Y4TeSe2 (space group R-3m); r2SCAN meta-GGA; density of states within about 0.4 eV of the Fermi level 0.569 states/eV per atom
Al2CS (space group I-42d); WC; electron effective mass 0.32 m_e